Calculated properties

| Formula | Symmetry | Case | Theory | Volume per atom [A^3/atom] |
|---|---|---|---|---|
| Ta3Se2 | I4/mmm | - | r²SCAN+rVV10 | 19 |
| BaNi2P2 | I4/mmm | at 1.5 GPa | r²SCAN+SOC | 18 |
| I1 O4 Y3 | P4/mmm | - | MACE-MPA-0 (machine-learned potential) | 18 |
| Hg1 Mg6 O7 | Immm | - | PET-OMAD-S (machine-learned potential) | 10 |